r2SCAN+rVV10 predicts that the etch step (*Ge)2(*GeH)Ge• + NF3(g) → (*Ge)2(*GeH)GeF + NF2(g) (the dangling bond taking F from NF3) on hydrogen-passivated Ge(100)-2×1 surface with one hydrogen atom on each dimer atom (simulation cell of 1.28 nm²) has a new Ge-F bond length in the product of 1.77 Å. r2SCAN+rVV10 predicts that the etch step (*Ge)2(*SiH)Ge• + SF4(g) → (*Ge)2(*SiH)GeF + SF3(g) (the dangling bond taking F from SF4) on H/Si0.5Ge0.5(100)-(2×1) at a coverage of one H on each dimer atom (simulation cell of 1.22 nm²) (remark: a structure isn't fully relaxed; one random arrangement of the alloy) has a new Ge-F bond length in the product of 1.77 Å.